- BaCa₃Se₄ (space group P4/mmm), at 8 GPa: DD-RSH-CAM calculated band-gap energy 3.0 eV
- Ba₄N₂HCl (space group R3̄m): DSH calculated band-gap energy 2.8 eV
- Mn₃HgTe₄ (space group P1), ε_[010] = +1.5%, uniaxial: HSE12s calculated band-gap energy 1.9 eV
- KBaP (space group F4̄3m): DFT-LDA calculated band-gap energy 1.0 eV
- uzonite (tetraarsenic pentasulfide): PBEsol+D3(BJ) calculated band-gap energy 1.4 eV
- Cs₂Na₂PoTe (space group Imma): HSE06 hybrid DFT calculated band-gap energy 2.4 eV
- KAuC2 (space group P4/mmm): DD-r²SCANH calculated band-gap energy 3.6 eV
- Ca₆Ge₂O (space group Fm3̄m), lattice fixed to that of Ca₆Sn₂O: DFT (PBEsol) calculated band-gap energy 0.3 eV
- TiGe (space group Cmcm): HSEsol calculated band-gap energy 0.0 eV
- Bi₂OSe₂ (space group Cmc2₁): revTPSS calculated band-gap energy 1.1 eV
- La₆MoO₁₂ (space group R3̄), at 4 GPa: HSEsol calculated band-gap energy 3.7 eV
- Na₂Se (sodium selenide) (space group P3̄m1): DFT (PBEsol) calculated band-gap energy 1.0 eV
- RbLiMg₃O₄ (space group Cm): HSE12s calculated band-gap energy 5.4 eV
- wurtzite MgSe (space group P63mc): LMBJ calculated band-gap energy 4.1 eV; vs measured: MgSe (zinc blende, F-43m): band gap 4.05 eV (300 K)
- HgCd4SSe4 (space group R3m), on the lattice of HgZn4SSe4: HSE12s calculated band-gap energy 1.4 eV
- CsLiTeCl₆ (space group P312), at 4 GPa: revPBE0 calculated band-gap energy 3.9 eV
- β-silicon nitride (space group P6₃/m), -2.25% strain along the [112̄0] axis, no transverse cell relaxation: HSE06 hybrid DFT calculated band-gap energy 5.7 eV; vs measured: unstrained Si3N4 (amorphous): band gap 5.0 eV (298 K)
- Ba₂La₂Cu₂S₄TeSe (space group Amm2): vdW-DF2 calculated band-gap energy 1.3 eV
- ScZrRuIr (space group F-43m): DFT (PBEsol) calculated band-gap energy 0.0 eV
- Mg₆TeS₅ (space group Cm): GLLB-SC calculated band-gap energy 4.9 eV
- SrAl₂GaSi (space group I4mm): DFT (PBEsol) calculated band-gap energy 0.0 eV
- MgHg₂ZnTe₄ (space group P3m1), lattice fixed to that of CdHg₂ZnTe₄: GW (G₀W₀@HSE06) calculated band-gap energy 1.0 eV
- NaLiTa₂S₄ (space group P3̄m1): HSE06 hybrid DFT calculated band-gap energy 1.1 eV
- rock-salt CaO (space group Fm-3m), +1.5% uniaxial strain along [110]: HSE06 hybrid DFT calculated band-gap energy 5.2 eV; vs measured: unstrained CaO (Fm-3m): band gap 6.9 eV (direct, optical)
- Al2TeSSe (space group Cc), on the lattice of Ga2TeSSe: SCAN0 calculated band-gap energy 4.2 eV
- Ti₄Pt₄GeSi₃ (space group I4̄2m): DFT (PBEsol) calculated band-gap energy 0.9 eV
- InGaSSe (space group R3m), -3% biaxial strain in the (0001) plane: HSE06+D3(BJ) calculated band-gap energy 2.0 eV
- Ba₅SSe₄ (space group Immm), ε_[010] = +0.8%, uniaxial: DFT (PBEsol) calculated band-gap energy 1.9 eV
- Cs₃Rb₂AuSb₂ (space group R3̄m): GW (G₀W₀@PBEsol) calculated band-gap energy 1.7 eV
- AlBN₂ (space group P4̄m2), (001) plane strained biaxially by -1%: r2SCAN meta-GGA calculated band-gap energy 3.1 eV
- AlNi (space group R-3m): HISS calculated band-gap energy 0.0 eV; vs measured: AlNi (CsCl structure, Pm-3m): band gap 0 eV (metallic, no gap)
- NbO2 (space group Pa-3): HSE06 hybrid DFT calculated band-gap energy 0.0 eV; vs measured: NbO2 (I41/a): band gap 0.88 eV